Task: estimate the r2SCAN + Boltzmann transport result for L12 NbRu3 (remark: this method missed its lab check; the mean free path is too short for Boltzmann transport to be reliable).
Answer: resistivity due to electron-phonon scattering at 295 K 12.8 micro-ohm cm, resistivity due to electron-phonon scattering at 373 K 16.6 micro-ohm cm and resistivity due to electron-phonon scattering at 673 K 31.1 micro-ohm cm

Q: What does r2SCAN on HSE06 geometries give for a vacancy of Ga in zinc-blende GaP (F-43m) (charge 0, spin 3/2, about Td symmetry, nucleus: Ga with 4 P at 2.36 Å, 7.16 Å from the atom with the most spin, mean of 4 alike) (remark: the isotropic part lacks core polarization; in a test radical the isotropic part was over 25% off the all-electron value)?
A: The isotropic hyperfine parameter a(⁶⁹Ga) is -1.09 MHz and the axial hyperfine coupling constant b of ⁶⁹Ga (with A∥ = a + 2b) is 0.03 MHz.

Q: What does DFT (r2SCAN) give for monoclinic (P21/c) ZrO2 where Al occupies 3.12% of the cation sites and F occupies 1.56% of the anion sites (zero stress, one Zr31AlO63F special quasirandom structure (SQS)) (remark: not checked against measurements)?
A: The energy relative to the polar orthorhombic Pca2_1 phase is -47.8 meV per formula unit.

Task: estimate the TASK result for a missing Si atom near the interface of SiO2 on the polar faces of 4H-SiC (1.3 Å deep in 4H-SiC from interface 2, SiO2 on the (000-1) C face, 4-fold C-coordinated site) (remark: one site in one model; one charge is only metastable; the defect moves or rebonds away from this site; the same calculation in HSE06 missed its lab check).
Answer: defect level (-1/-2) above E_V of 4H-SiC 3.25 eV